First-principles data

- YHf2WRe5(2 0 1) surface [Cmcm, orthorhombic]: r2SCAN surface energy σ 2.93 J/m2
- Sr3PtBO2N [P4/nmm], (110) surface: r²SCAN+rVV10 surface energy σ 0.91 J/m2
- Nb2Co3Ge(11-22) surface [P6_3/mmc, hexagonal]: r2SCAN surface energy σ 2.48 J/m2
- Li2CuO2 (lithium cuprate) [Immm, orthorhombic], (0 1 1)-oriented surface: r²SCAN+U+rVV10 surface energy σ 1.47 J/m2
- Ti2Se3S [R-3m], (01-12) surface: r2SCAN surface energy σ 0.38 J/m2
- ThRu2P2(2 0 1) surface [Pnma, orthorhombic]: r2SCAN surface energy σ 1.70 J/m2
- Ag31CuS16 [Amm2], (120) surface: r2SCAN (remark: perhaps lowered by a distortion) surface energy σ 0.42 J/m2
- Fe3Ni4Al8(1 1 0) surface [Pm-3m, cubic]: r2SCAN surface energy σ 1.93 J/m2
- Pt3Sn [P63/mmc], (10-10) surface: r2SCAN surface energy σ 1.35 J/m2
- CdZnSn2N4(1 0 0) surface [Pc, monoclinic]: r²SCAN+rVV10 surface energy σ 1.74 J/m2
- YZrGa4(0 0 1) surface [I-4m2, tetragonal]: r2SCAN surface energy σ 0.73 J/m2
- B2O3 (boron oxide) [Pbcn, orthorhombic], (1 0 0)-oriented surface: r2SCAN surface energy σ 0.76 J/m2 [expt.: B2O3 (phase not stated): mean surface energy = 0.096 J/m² (solid)]
- (CO2)(TeF6)2(0 6 1) surface [C2/m, monoclinic]: r²SCAN+rVV10 surface energy σ 0.12 J/m2
- Ru3IrGaGe3(21-31) surface [R3, rhombohedral]: r2SCAN surface energy σ 1.86 J/m2
- MgIn2O4 [Imma], (101) surface: r2SCAN surface energy σ 1.65 J/m2
- TiFeCo2(1 1 1) surface [P4/mmm, tetragonal]: r2SCAN surface energy σ 2.61 J/m2
- Cu24Al7Sn(1 0 0) surface [Pm-3m, cubic]: r2SCAN surface energy σ 1.56 J/m2
- Ca3PI3(1 1 0) surface [I4_132, cubic]: r2SCAN surface energy σ 0.29 J/m2
- PbGe51(0 1 -1) surface [P1, triclinic]: r2SCAN surface energy σ 0.99 J/m2
- farringtonite magnesium phosphate(0 3 1) surface [P2_1/c, monoclinic]: r2SCAN surface energy σ 0.97 J/m2
- NaLiF2 [P4/mmm], (110) surface: r2SCAN surface energy σ 0.27 J/m2
- ScAlSF4(1 0 1) surface [P4/mmm, tetragonal]: r2SCAN surface energy σ 0.66 J/m2
- CsSnP(0001) surface [P6_3mc, hexagonal]: r2SCAN (remark: may be polar) surface energy σ 0.31 J/m2
- Y5Ge4Se14(0 1 1) surface [P1, triclinic]: r²SCAN+rVV10 (remark: may be polar) surface energy σ 0.60 J/m2